{"formula": "Ag2Mg3(AsO4)3", "sg": "C2/c", "xc": "DFT-r2SCAN", "density of states effective mass for electrons [m₀]": 15, "effective density of states in the conduction band at 300 K [cm⁻³]": 1.4e+21, "ΔE to next CB (same spin) [eV]": 1.69, "hole effective mass m_p* [m₀]": 5.5, "hole DOS effective mass [m₀]": 6.7, "effective density of states in the valence band at 300 K [cm⁻³]": 4.3e+20}
{"formula": "YPt2Si", "sg": "Cmcm", "xc": "DFT-r2SCAN", "colour parameter L*": 74, "CIELAB a*": -2, "yellowness (b*)": 0.00, "C* (CIELAB color)": 2}
{"formula": "Pr2CBr", "sg": "P63/mmc", "xc": "DFT-r2SCAN", "colour parameter L*": 60, "CIELAB a*": 1, "yellowness (b*)": -1, "C* (CIELAB color)": 2}
{"formula": "CsCdPO4", "sg": "P21", "xc": "DFT-r2SCAN", "O 2p PDOS per atom integrated over occupied states": 5.1, "occupied O 2p band center relative to the valence band maximum [eV]": -2.47}
{"formula": "Ti4Ta2C3P3", "sg": "C2/c", "xc": "DFT-r2SCAN", "theoretical E_g (with SOC) [eV]": 0.00}
{"formula": "La2MnAl3", "sg": "R-3m", "xc": "DFT-r2SCAN", "m(Mn) [μB]": 3.98, "m(Al) [μB]": -0.05}
{"formula": "AgAtCl2", "sg": "C2/m", "xc": "DFT-HSE06", "theoretical smallest direct band-gap energy E_g,dir [eV]": 1.42, "theoretical E_g (with SOC) [eV]": 1.32, "theoretical E_g^dir (with SOC) [eV]": 1.41}
{"formula": "Y3Pd2Au", "sg": "P21/m", "xc": "DFT-r2SCAN", "average volume per atom [Å3/atom]": 22.8}
{"formula": "HfTi2Ni4As4", "sg": "Pm", "xc": "DFT-r2SCAN", "ΔE_f [eV/atom]": -0.78}
{"formula": "KCa3(CO3)4", "sg": "R32", "xc": "DFT-r2SCAN", "magnetisation μ_0M [T]": 0.043, "spin polarization of the density of states at the Fermi level [%]": -100}
{"formula": "Cu6InO8Cl", "sg": "Fm-3m", "xc": "DFT-r2SCAN", "colour parameter L*": 61, "CIELAB a*": -3, "yellowness (b*)": 1, "C* (CIELAB color)": 3}
{"formula": "Nd2CuO4", "sg": "Cmce", "xc": "DFT-r2SCAN", "C11 [GPa]": 248, "C12 [GPa]": 102, "C13 [GPa]": 104, "C22 [GPa]": 277, "C23 [GPa]": 110, "C33 [GPa]": 177}
{"formula": "InGa3Te4", "sg": "P63mc", "xc": "r2SCAN+rVV10", "rate of change of the band gap with pressure [meV/GPa]": -215, "theoretical hydrostatic deformation potential of the gap (dE_g/dlnV) [eV]": 4.79, "theoretical dE_g^dir/d ln V [eV]": 0.92, "inverse volume compressibility [GPa]": 22.3}
{"formula": "La2AlSi2", "sg": "Pbam", "xc": "DFT-r2SCAN", "N(E_F) [per eV per atom]": 0.39}
{"formula": "Li3Tl3CdI8", "sg": "R-3m", "xc": "r2SCAN+rVV10", "theoretical E_g^dir (with SOC) [eV]": 2.19}
{"formula": "In4Te3Se", "sg": "Pmn21", "xc": "r2SCAN+rVV10", "average Bader charge of In [e]": 0.71, "average Bader charge of Te [e]": -0.66, "average Bader charge of Se [e]": -0.89}
{"formula": "NpHI2", "sg": "Cm", "xc": "r2SCAN+rVV10", "in-plane m_e* [m₀]": 3.4, "density of states effective mass for electrons [m₀]": 2.1, "effective density of states in the conduction band at 300 K [cm⁻³]": 7.5e+19, "ΔE to next CB (same spin) [eV]": 0.07, "hole effective mass m_p* [m₀]": 18, "effective hole mass in the layer plane [m₀]": 12}
{"formula": "SrAu5Al3", "sg": "Cmcm", "xc": "DFT-r2SCAN", "Au 5d PDOS per atom integrated over occupied states": 9.6, "centre of gravity of the occupied Au 5d states with respect to the Fermi energy [eV]": -5.25, "Al 3p PDOS per atom integrated over occupied states": 2.5, "centre of gravity of the occupied Al 3p states with respect to the Fermi energy [eV]": -3.64}
{"formula": "Sr2PtAuN", "sg": "P4/mmm", "xc": "DFT-r2SCAN", "colour parameter L*": 68, "CIELAB a*": 2, "yellowness (b*)": 3, "C* (CIELAB color)": 4}
{"formula": "Tb5Tl3", "sg": "P63/mcm", "xc": "DFT-r2SCAN", "total moment (4f moments not included) [μB per formula unit]": 0.00}
{"formula": "Y8Sn5Sb", "sg": "I-4", "xc": "DFT-r2SCAN", "shortest Y–Sn bond length [Å]": 3.08, "shortest Y–Sb bond length [Å]": 3.10}
{"formula": "Ce2SnO2", "sg": "I4/mmm", "xc": "DFT-r2SCAN", "real permittivity ε′ at 633 nm": 0.05, "ε_2 at 633 nm": 9.0}
{"formula": "MgNi6Al8", "sg": "R-3", "xc": "DFT-r2SCAN", "modulus of rigidity [GPa]": 87.7, "Young's modulus E [GPa]": 216, "ν": 0.23, "theoretical density [g/cm^3]": 4.75, "inverse volume compressibility [GPa]": 134, "universal anisotropy factor A_U": 0.08}
{"formula": "SrYPd2In4", "sg": "Amm2", "xc": "DFT-r2SCAN", "ε_2^inter(3 eV)": 12, "ε_2^inter(5 eV)": 5.5}